Computed values

Fm-3m YSb(100) on Fddd Ag2SeO4(001) by r2SCAN+rVV10 (remark: this method failed a lab check: work of separation) -> work of separation 1.32 J m-2
α-B6O(0001) covered by hexagonal Ru(0001) by r2SCAN+rVV10 (remark: this method failed a lab check: work of separation) -> work of separation 4.90 J m-2
rhombohedral InF3(01-12)/rhombohedral ZnSnF6(01-12) heterojunction by r2SCAN+rVV10 with HSE06 band edges -> E_v(InF3) - E_v(ZnSnF6) -0.449 eV, E_c(InF3) - E_c(ZnSnF6) -0.337 eV
film of Ta(110) on corundum-type Al2O3(11−20) by r2SCAN+rVV10 (remark: this method failed a lab check: a work of adhesion's change between two substrates) -> work of separation 2.42 J m-2, W_ad (capped at 2γ_metal) 2.42 J m-2, wetting angle 98.8 deg